Task: estimate the PBE result for AlGa2P3 (Cmc21, No. 36).
Answer: ρ 3.442 g/cm^3, average nearest-neighbor distance ⟨dNN⟩ 2.379 Å, lattice parameter a 11.65 Å, lattice constant b 6.723 Å, c lattice constant 6.391 Å and average bond length from Ga to its 4 closest atoms 2.386 Å

Task: estimate the r2SCAN result for Ge2N8Si3Sn (Pm, No. 6).
Answer: ρ 4.578 g/cm^3, average nearest-neighbor distance ⟨dNN⟩ 1.772 Å, lattice parameter a 7.860 Å, lattice constant b 3.042 Å, c lattice constant 8.005 Å and angle β between the conventional lattice vectors a and c 119.3 deg

Q: What does PBEsol give for TiGe2O6 (C2)?
A: The ρ is 3.513 g/cm^3, the lattice parameter a is 9.519 Å, the lattice constant b is 4.968 Å, the c lattice constant is 5.781 Å, the angle β between the conventional lattice vectors a and c is 91.31 deg and the average bond length from Ti to its 4 closest atoms is 1.812 Å.

Q: What does r2SCAN give for Ta4BC (I422)?
A: The ρ is 15.63 g/cm^3, the average nearest-neighbor distance ⟨dNN⟩ is 2.441 Å, the average bond length from B to its 10 closest atoms is 2.446 Å and the average bond length from C to its 10 closest atoms is 2.446 Å.